Crystal  System  Functional  Electronic density of states near the Fermi level (within about 0.2 eV) [states/eV per atom]
SrSn₂Ge₂  (112̄0) slab, thickness ≈ 10 Å, indices referred to the ordered cell, Pb substituted for the outermost Sn  PBEsol  0.539